According to GGA-PBEsol, tetragonal perovskite PbTiO3 has a mh* (harmonic average over directions) of 0.468 mₑ.
According to GGA-PBE, Ga3AlAs4 (Cm, #8) (+1.5% [001] uniaxial strain) has a mh* (harmonic average over directions) of 0.118 mₑ.
At the rVV10 level, GeCr2SiSe6 (R3, #146) shows a mh* (harmonic average over directions) of 2.151 mₑ, a Voigt–Reuss–Hill shear modulus of 19.80 GPa, an isotropic Young's modulus in the Voigt–Reuss–Hill (VRH) scheme of 50.57 GPa, an elastic stiffness c11 of 117.3 GPa, an elastic stiffness c12 of 30.79 GPa and an elastic stiffness c13 of 15.66 GPa.
According to r²SCAN, Sr2HfSnO6 (I4/m, #87) (remark: doubtful) has a mh* (harmonic average over directions) of 2.057 mₑ.
At the GFN1-xTB (tight binding) level, WMo3S8 (Pmm2) (+2% biaxial strain in the (010) plane, other dimensions held) (remark: doubtful: it relaxed to a cell whose proportions differ from the given one's by over 8%) shows a mh* (harmonic average over directions) of 0.906 mₑ, an energy difference ΔE with respect to the unstrained lattice of 8.627 meV/atom and an average in-plane stress (tensile positive) of 3.788 GPa.
At the GGA-PBEsol level, Pb3Ge2Te5 (R-3m, #166) shows a mh* (harmonic average over directions) of 0.103 mₑ.
According to DFT-LDA, ScInGa2O6 (Cm, #8) ((001) in-plane biaxial strain of +2%, no out-of-plane cell relaxation) (remark: doubtful) has a mh* (harmonic average over directions) of 1.002 mₑ.
At the r²SCAN level, Pb2TiSnO6 (P4/mmm, #123) shows a mh* (harmonic average over directions) of 0.514 mₑ.